PBEsol on HSE06 geometries run on tetragonal SrTiO3 (I4/mcm), Mo_{Ti}, charge 0, spin 1, about C4h symmetry (remark: some of the distortion may be the host's own) finished: total spin population on the Mo atoms = 0.88 electrons, total spin population on the O atoms = 0.29 electrons, total spin population on the Sr atoms = 0.04 electrons, total spin population on the Ti atoms = 0.79 electrons